Simulation summary

KCNS (Pbcm), (010) surface, 6.6 Å film by PBEsol -> calculated bandgap energy 4.3 eV
CaAu2AgZn2 (P-3m1), (10-10) surface, 7.7 Å film by HSE06 -> calculated bandgap energy 0.0 eV
ZnCaBa<sub>4</sub> (P4/mmm, no. 123) by PBEsol -> calculated bandgap energy 0.0 eV
Sn<sub>2</sub>Pb<sub>2</sub>Te<sub>3</sub>Se (Cm, no. 8) by HSE06 -> calculated bandgap energy 0.7 eV
(111)-oriented Bi<sub>2</sub>Mg<sub>6</sub>N surface (Fm-3m, no. 225), 20.8 Å film by HSE06 -> calculated bandgap energy 0.0 eV
YbCsS<sub>2</sub> (R-3m, no. 166) by PBEsol (remark: doubtful: two programs disagree under PBEsol; 4f levels left out) -> calculated bandgap energy 1.9 eV
face-centered cubic Tm by HSE06 -> calculated bandgap energy 0.0 eV; vs experiment: Tm (phase not stated): band gap 0 eV (metallic, no gap)
Zn<sub>4</sub>Y<sub>2</sub>Mg (C2/m, no. 12) by GAM -> calculated bandgap energy 0.0 eV
BiF<sub>2</sub>Cl (Cmcm, no. 63) by HSEsol -> calculated bandgap energy 4.4 eV
CuCsF<sub>3</sub> (P4/mbm, no. 127) by r²SCAN+D3(BJ) -> calculated bandgap energy 0.8 eV
In3Sn (Pm-3m) by HISS -> calculated bandgap energy 0.0 eV; vs experiment: In3Sn (I4/mmm): band gap 0 eV (a metal, no gap)
(010)-oriented Al<sub>2</sub>GaInP<sub>2</sub>Sb<sub>2</sub> surface (Cm, no. 8), 10.4 Å film by r2SCAN -> calculated bandgap energy 1.0 eV